First-principles data

## initially bare monoclinic HfO2(-111), after adsorbing 10.7 HF per nm², 1.31 nm² cell
r2SCAN+rVV10 results
remark: a rebuilt layer, which a real surface needn't reach; from a provisional projection
mean ICOHP per F-Hf bond, added F with 1 Hf neighbors: -5.73 eV
ICOBI bond index of the F–Hf bonds, averaged over added F with Hf coordination number 1: 0.63